Y<sub>5</sub>Si<sub>2</sub> (space group C2/m, #12) by r2SCAN (remark: the magnetic order is undecided) -> largest atomic magnetic moment 0.06 μB, magnetic polarization J 0.02 T, Fermi-level spin polarization magnitude 17 %, E(lowest non-FM order) − E(FM) 2 meV per magnetic atom
TiP<sub>3</sub>N<sub>6</sub> (space group Pnnm, #58) by r2SCAN+rVV10 -> ΔH<sub>f</sub> -0.66 eV per atom
NaOsSiO5 (space group C2/c) by r2SCAN -> modulus of rigidity 67 GPa, Young modulus 169 GPa
Mn<sub>5</sub>SiB<sub>2</sub> (space group I4/mcm, #140) by r2SCAN -> modulus of rigidity 135 GPa, Young modulus 317 GPa
In<sub>2</sub>Mo<sub>3</sub>N<sub>6</sub> (space group P6<sub>3</sub>/mcm, #193) by r2SCAN -> ΔH<sub>f</sub> -0.33 eV per atom
BaB<sub>5</sub>O<sub>7</sub>N (space group P2<sub>1</sub>, #4) by r2SCAN, from the elastic constants -> v<sub>L</sub> (polycrystal) 9.30 km s⁻¹, shear-wave speed in the polycrystal 5.77 km s⁻¹, elastic Debye temperature 931 K
ScNbO<sub>3</sub> (space group Cmc2<sub>1</sub>, #36) by r2SCAN -> volumetric mass density 5.39 g/cm3, cohesion energy 7.03 eV per atom
KMgSb (space group P4/nmm, #129), (001) facet by r2SCAN+rVV10 -> surface formation energy 0.22 J m⁻²
Li<sub>11</sub>Ni<sub>13</sub>O<sub>32</sub> (space group R32, #155) by r2SCAN -> ΔH<sub>f</sub> -1.36 eV per atom
NaBaTaReO<sub>6</sub> (space group F-43m, #216) by PBEsol -> ΔH<sub>f</sub> -2.42 eV per atom
MnTi<sub>2</sub>O<sub>6</sub> (space group P4<sub>2</sub>/mnm, #136) by HSE06 -> V/N 9.9 Å^3/atom
Ba<sub>3</sub>Mg<sub>2</sub>O<sub>5</sub> (space group Cmc2<sub>1</sub>, #36), non-spin-polarized by r2SCAN+U -> ΔH<sub>f</sub> -2.83 eV per atom